DFT results

amorphous In-Zn oxide (In:Zn = 5:1), O atom (bonded to 3 In at 2.07 to 2.22 Å), defect-free, quenched sample 4
functional: r²SCAN
remark: such values missed their lab check; a learned potential made the glass
C_Q(¹⁷O): 5.54 MHz
η (EFG): 0.45

amorphous In-Ga-O with In:Ga = 1:5, O atom (bonded to 3 Ga; 2.94 Å from the defect) at an O vacancy holding one H (charge +1; as H on metal; the missing O was bonded to 3 Ga; nearest metals Ga at 1.9 Å, Ga at 2.2 Å, Ga at 2.5 Å, Ga at 3.4 Å and Ga at 3.4 Å)
functional: LAK on r²SCAN geometries
remark: such values missed their lab check; a learned potential made the glass; includes a lasting rearrangement of the glass
C_Q(¹⁷O): -4.64 MHz

amorphous In-Ga-Zn-O (In:Ga:Zn = 1:1:4), O atom (bonded to 4 Zn; 3.71 Å from the defect) at an O vacancy holding one H (charge -1; as H on metal; the missing O was bonded to 1 Ga and 2 Zn; nearest metals Ga at 1.6 Å, Zn at 1.7 Å, Zn at 2.3 Å, Zn at 3.1 Å and Zn at 3.2 Å)
functional: LAK on r²SCAN geometries
remark: such values missed their lab check; a learned potential made the glass; metals trap two of the electrons, and in HSE06 such forms are almost never as stable as charge +1
C_Q(¹⁷O): -2.08 MHz

amorphous In-Zn-O with In:Zn = 2:1, O atom (bonded to 4 In; 3.04 Å from the defect) at an O vacancy holding one H (charge +1; as H on metal; the missing O was bonded to 4 In; nearest metals In at 2.1 Å, In at 2.2 Å, In at 2.4 Å, In at 2.8 Å and Zn at 3.7 Å)
functional: r²SCAN
remark: such values missed their lab check; a learned potential made the glass; the structure isn't a minimum in HSE06
C_Q(¹⁷O): 2.50 MHz
η (EFG): 0.47

amorphous Ga-Zn-O with Ga:Zn = 1:2, O atom (bonded to 1 Ga and 3 Zn; 2.54 Å from the defect) at an O vacancy with one H 3.8 Å away (charge -1; as H on metal; the missing O was bonded to 2 Ga and 1 Zn; the metals nearest to the vacant site are Zn at 1.7 Å, Ga at 1.8 Å, Zn at 2.1 Å, Zn at 2.4 Å and Zn at 2.8 Å)
functional: HSE06 on r²SCAN geometries
remark: such values missed their lab check; a learned potential made the glass; metals trap two of the electrons, and in HSE06 such forms are almost never as stable as charge +1
C_Q(¹⁷O): -2.90 MHz

amorphous In-Ga-Zn-O (In:Ga:Zn = 1:1:2), O atom (bonded to 2 In and 2 Zn; 3.01 Å from the defect) at interstitial H (charge -1; as a hydroxyl; nearest metals Zn at 2.5 Å, Zn at 2.6 Å, Zn at 2.6 Å, Zn at 2.6 Å and In at 2.7 Å)
functional: r²SCAN
remark: such values missed their lab check; a learned potential made the glass; it may ionize in a larger cell; metals trap two of the electrons, and in HSE06 such forms are almost never as stable as charge +1; includes a lasting rearrangement of the glass
C_Q(¹⁷O): 2.10 MHz
η (EFG): 0.42

amorphous In-Ga-Zn-O (In:Ga:Zn = 3:2:1), O atom (bonded to 3 In and 1 Ga; 2.31 Å from the defect) at interstitial H (charge +1; as a hydroxyl; nearest metals Ga at 2.4 Å, In at 2.5 Å, In at 2.8 Å, In at 2.9 Å and In at 3.0 Å)
functional: r²SCAN
remark: such values missed their lab check; a learned potential made the glass
C_Q(¹⁷O): 4.18 MHz
η (EFG): 0.33

amorphous In-Ga-Zn-O (In:Ga:Zn = 4:1:1), O atom (bonded to 4 In; 3.01 Å from the defect) (the higher in coupling of 2 such) at an O vacancy with one H 2.9 Å away (charge -1; as H on metal; the missing O was bonded to 3 In and 1 Zn; the metals nearest to the vacant site are In at 1.9 Å, In at 2.1 Å, Zn at 2.2 Å, In at 2.2 Å and In at 3.6 Å)
functional: r²SCAN
remark: such values missed their lab check; a learned potential made the glass; it may ionize in a larger cell; metals trap two of the electrons, and in HSE06 such forms are almost never as stable as charge +1; the sign means little, as η is near 1
C_Q(¹⁷O): 1.95 MHz
η (EFG): 0.95

amorphous In-Ga-Zn-O (In:Ga:Zn = 5:1:3), O atom (bonded to 2 In and 1 Ga; 3.09 Å from the defect) at an O vacancy (charge 0; the missing O was bonded to 2 In and 2 Zn; nearest metals Zn at 1.6 Å, Zn at 1.7 Å, In at 2.0 Å, In at 2.3 Å and Ga at 3.3 Å)
functional: HSE06 on r²SCAN geometries
remark: such values missed their lab check; a learned potential made the glass; the structure isn't a minimum in HSE06
C_Q(¹⁷O): 2.88 MHz

amorphous In-Ga-Zn-O (In:Ga:Zn = 2:1:3), O atom (bonded to 2 In and 2 Zn; 3.76 Å from the defect) at an O vacancy (charge +2; the missing O was bonded to 1 In, 1 Ga and 2 Zn; nearest metals Zn at 2.2 Å, Ga at 2.3 Å, Zn at 2.4 Å, In at 2.6 Å and Zn at 3.4 Å)
functional: r²SCAN
remark: such values missed their lab check; a learned potential made the glass
C_Q(¹⁷O): -3.13 MHz
η (EFG): 0.51

amorphous In-Ga-Zn-O (In:Ga:Zn = 2:1:1), O atom (bonded to 3 In; 3.98 Å from the defect) at interstitial H (charge +1; as a hydroxyl; nearest metals In at 2.5 Å, In at 2.5 Å, Ga at 2.5 Å, Ga at 2.5 Å and In at 2.9 Å)
functional: HSE06 on r²SCAN geometries
remark: such values missed their lab check; a learned potential made the glass; the sign means little, as η is near 1
C_Q(¹⁷O): -3.18 MHz

amorphous Ga2O3, O atom (bonded to 3 Ga; 2.32 Å from the defect) at an O vacancy (charge +2; the missing O was bonded to 4 Ga; nearest metals Ga at 2.0 Å, Ga at 2.1 Å, Ga at 2.5 Å, Ga at 2.7 Å and Ga at 3.1 Å)
functional: r²SCAN
remark: such values missed their lab check; a learned potential made the glass
C_Q(¹⁷O): 3.64 MHz
η (EFG): 0.21

amorphous Ga-Zn-O with Ga:Zn = 1:1, O atom (bonded to 1 Ga and 2 Zn at 1.82 to 1.93 Å), defect-free, melt-quenched sample 5
functional: r²SCAN
remark: such values missed their lab check; a learned potential made the glass; the sign means little, as η is near 1
C_Q(¹⁷O): -3.87 MHz
η (EFG): 0.94

amorphous In-Ga-Zn-O (In:Ga:Zn = 1:3:2), O atom (bonded to 1 In, 1 Ga and 1 Zn; 3.22 Å from the defect) at an O vacancy (charge 0; the missing O was bonded to 2 In and 1 Ga; nearest metals In at 1.3 Å, In at 1.8 Å, Ga at 2.9 Å, Zn at 3.3 Å and Zn at 3.5 Å)
functional: HSE06 on r²SCAN geometries
remark: such values missed their lab check; a learned potential made the glass
C_Q(¹⁷O): 4.73 MHz

amorphous In-Ga-Zn-O (In:Ga:Zn = 1:2:1), O atom (bonded to 2 Ga and 1 Zn; 2.95 Å from the defect) at interstitial H (charge +1; as a hydroxyl; nearest metals Ga at 2.5 Å, In at 2.7 Å, In at 3.0 Å, Zn at 3.0 Å and Ga at 3.1 Å)
functional: LAK on r²SCAN geometries
remark: such values missed their lab check; a learned potential made the glass
C_Q(¹⁷O): 4.58 MHz

amorphous In-Ga-Zn oxide (In:Ga:Zn = 1:4:1), O atom (bonded to 2 Ga and 1 Zn at 1.82 to 1.90 Å), defect-free, quenched sample 4
functional: r²SCAN
remark: such values missed their lab check; a learned potential made the glass
C_Q(¹⁷O): 5.37 MHz
η (EFG): 0.33